First-principles data

- amorphous tin aluminum oxide (Al/(Sn+Al) = 0.2): r²SCAN with HSE06's shift (remark: a learned potential made the glass) computed optical band gap E_g from the Tauc plot 2.48 eV, refractive index at a wavelength of 633 nm 2.021
- amorphous InZnWGaOx (In:Zn:W:Ga = 47:27:16:10): r²SCAN+rVV10 (remark: a learned potential made the glass) dens. 6.557 g cm⁻³, Young's modulus E 86.2 GPa, cation coordination number (mean) 5.16, average bond length 2.045 Å, per-atom formation energy -1.88 eV per atom
- amorphous Ge–Sb–S (7 at.% Ge, 13 at.% Sb and 80 at.% S): a learned potential dens. 2.778 g cm⁻³, number of atoms per unit volume 35.93 atoms/nm³
- amorphous SnGaZnHfOx (Sn:Ga:Zn:Hf = 63:14:14:9): r²SCAN with HSE06's shift (remark: a learned potential made the glass) computed optical band gap E_g from the Tauc plot 2.59 eV, refractive index at a wavelength of 633 nm 2.052
- amorphous Zr43Ta37Hf13Si7 oxide: r²SCAN+rVV10 (remark: a learned potential made the glass) dens. 6.668 g cm⁻³, Young's modulus E 118 GPa, cation coordination number (mean) 5.96, average bond length 2.042 Å, per-atom formation energy -3.36 eV per atom
- amorphous Ge–Sb–Se (24 at.% Ge, 42 at.% Sb and 34 at.% Se): r²SCAN with HSE06's shift (remark: a learned potential made the glass; this method failed a lab check: Tauc gap, between like materials) computed optical band gap E_g from the Tauc plot 0.507 eV
- amorphous ZnInSnGaOx (Zn:In:Sn:Ga = 31:24:23:22): DFT-r2SCAN (remark: a learned potential made the glass) static k value 14.3
- amorphous ZnGaSnOx (Zn:Ga:Sn = 40:30:30): r²SCAN+rVV10 (remark: a learned potential made the glass) dens. 5.856 g cm⁻³, Young's modulus E 108 GPa, cation coordination number (mean) 4.88, average bond length 1.994 Å, per-atom formation energy -1.76 eV per atom